Zr4AuIn3 (space group P4/mmm)
functional: the Boltzmann equation for a metal (on r²SCAN's electron-phonon coupling, with PBEsol's spin-orbit correction)
mean free path of electrons at 300 K in r2SCAN, with any correction for spin-orbit coupling: 7.0 nm
phonon-limited resistivity at 300 K: 27.01 μΩ cm
resistivity at 300 K of a square wire 8 nm wide in r2SCAN, with any correction for spin-orbit coupling: 28.2 μΩ cm
Drude lifetime of the electrons at 300 K in r2SCAN, with any correction for spin-orbit coupling: 11.9 fs
ratio of the highest to the lowest resistivity by direction in r2SCAN, with any correction for spin-orbit coupling: 3.50
phonon-limited resistivity at 300 K along the best direction in r2SCAN, with any correction for spin-orbit coupling: 20.58 μΩ cm

Ti4CN (space group P21/c)
functional: phonons alone in r²SCAN, at 300 K
mean free path of electrons at 300 K in r2SCAN, with any correction for spin-orbit coupling: 5.0 nm
phonon-limited resistivity at 300 K in r2SCAN, with any correction for spin-orbit coupling: 29.59 μΩ cm

ζ-Ti4N3
functional: phonons alone in r²SCAN, at 300 K
mean free path of electrons at 300 K in r2SCAN, with any correction for spin-orbit coupling: 3.7 nm
phonon-limited resistivity at 300 K: 39.63 μΩ cm

Ta2PtBe2 (space group P4/mbm)
functional: the Boltzmann equation for a metal (on r²SCAN's electron-phonon coupling, with PBEsol's spin-orbit correction)
mean free path of electrons at 300 K in r2SCAN, with any correction for spin-orbit coupling: 7.4 nm
phonon-limited resistivity at 300 K: 44.67 μΩ cm
resistivity at 300 K of a square wire 8 nm wide in r2SCAN, with any correction for spin-orbit coupling: 47.0 μΩ cm
Drude lifetime of the electrons at 300 K in r2SCAN, with any correction for spin-orbit coupling: 16.4 fs
ratio of the highest to the lowest resistivity by direction in r2SCAN, with any correction for spin-orbit coupling: 1.95
phonon-limited resistivity at 300 K along the best direction in r2SCAN, with any correction for spin-orbit coupling: 30.20 μΩ cm

Pt3Cd2In2 (space group R-3m)
functional: the Boltzmann equation for a metal (on r²SCAN's electron-phonon coupling, with PBEsol's spin-orbit correction)
mean free path of electrons at 300 K in r2SCAN, with any correction for spin-orbit coupling: 18.2 nm
phonon-limited resistivity at 300 K in r2SCAN, with any correction for spin-orbit coupling: 9.47 μΩ cm
resistivity at 300 K of a square wire 8 nm wide in r2SCAN, with any correction for spin-orbit coupling: 19.0 μΩ cm
Drude lifetime of the electrons at 300 K: 18.0 fs
ratio of the highest to the lowest resistivity by direction in r2SCAN, with any correction for spin-orbit coupling: 2.65
phonon-limited resistivity at 300 K along the best direction in r2SCAN, with any correction for spin-orbit coupling: 7.50 μΩ cm

orthorhombic Al2 O2 Sc5 (space group Imma)
functional: phonons alone in r²SCAN, at 300 K
mean free path of electrons at 300 K in r2SCAN, with any correction for spin-orbit coupling: 3.4 nm
phonon-limited resistivity at 300 K: 114.79 μΩ cm

B2 RuGa (space group Pm-3m)
functional: phonons alone in r²SCAN, at 300 K
mean free path of electrons at 300 K in r2SCAN, with any correction for spin-orbit coupling: 6.0 nm
phonon-limited resistivity at 300 K in r2SCAN, with any correction for spin-orbit coupling: 10.50 μΩ cm

HfZr2Si2 (space group P4/mbm)
functional: the Boltzmann equation for a metal (on r²SCAN's electron-phonon coupling, with PBEsol's spin-orbit correction)
mean free path of electrons at 300 K in r2SCAN, with any correction for spin-orbit coupling: 4.5 nm
phonon-limited resistivity at 300 K in r2SCAN, with any correction for spin-orbit coupling: 38.42 μΩ cm
resistivity at 300 K of a square wire 8 nm wide in r2SCAN, with any correction for spin-orbit coupling: 45.1 μΩ cm
Drude lifetime of the electrons at 300 K: 11.6 fs
ratio of the highest to the lowest resistivity by direction in r2SCAN, with any correction for spin-orbit coupling: 1.35
phonon-limited resistivity at 300 K along the best direction in r2SCAN, with any correction for spin-orbit coupling: 31.81 μΩ cm

Cu3Au-type HfRh3
functional: the Boltzmann equation for a metal (on r²SCAN's electron-phonon coupling, with PBEsol's spin-orbit correction)
mean free path of electrons at 300 K in r2SCAN, with any correction for spin-orbit coupling: 7.6 nm
phonon-limited resistivity at 300 K in r2SCAN, with any correction for spin-orbit coupling: 11.94 μΩ cm
resistivity at 300 K of a square wire 8 nm wide in r2SCAN, with any correction for spin-orbit coupling: 20.4 μΩ cm
Drude lifetime of the electrons at 300 K: 11.3 fs
ratio of the highest to the lowest resistivity by direction in r2SCAN, with any correction for spin-orbit coupling: 1.00
phonon-limited resistivity at 300 K along the best direction in r2SCAN, with any correction for spin-orbit coupling: 11.94 μΩ cm

A7 P (space group R-3m)
functional: phonons alone in r²SCAN, at 300 K
mean free path of electrons at 300 K in r2SCAN, with any correction for spin-orbit coupling: 14.8 nm
phonon-limited resistivity at 300 K: 38.72 μΩ cm

orthorhombic Ge1 Ni1 Ta1 (space group Pnma)
functional: the Boltzmann equation for a metal (on r²SCAN's electron-phonon coupling, with PBEsol's spin-orbit correction)
mean free path of electrons at 300 K in r2SCAN, with any correction for spin-orbit coupling: 3.6 nm
phonon-limited resistivity at 300 K: 58.70 μΩ cm
resistivity at 300 K of a square wire 8 nm wide in r2SCAN, with any correction for spin-orbit coupling: 58.9 μΩ cm
Drude lifetime of the electrons at 300 K in r2SCAN, with any correction for spin-orbit coupling: 10.7 fs
ratio of the highest to the lowest resistivity by direction in r2SCAN, with any correction for spin-orbit coupling: 1.69
phonon-limited resistivity at 300 K along the best direction in r2SCAN, with any correction for spin-orbit coupling: 43.04 μΩ cm

B2 HfOs
functional: the Boltzmann equation for a metal (on r²SCAN's electron-phonon coupling, with PBEsol's spin-orbit correction)
mean free path of electrons at 300 K in r2SCAN, with any correction for spin-orbit coupling: 78.4 nm
phonon-limited resistivity at 300 K: 4.64 μΩ cm
resistivity at 300 K of a square wire 8 nm wide in r2SCAN, with any correction for spin-orbit coupling: 37.8 μΩ cm
Drude lifetime of the electrons at 300 K in r2SCAN, with any correction for spin-orbit coupling: 76.4 fs
ratio of the highest to the lowest resistivity by direction in r2SCAN, with any correction for spin-orbit coupling: 1.00
phonon-limited resistivity at 300 K along the best direction in r2SCAN, with any correction for spin-orbit coupling: 4.64 μΩ cm